First-principles data

Formula	Case	Method	Highest Hirshfeld spin population on one carbonyl ligand	Hirshfeld spin population on the trimethylamine ligand
gaseous Cr(CO)4(NMe3)⁻	doublet, anion of: tetracarbonyl(trimethylamine)chromium	ωB97X-D3(BJ)	0.22	0.07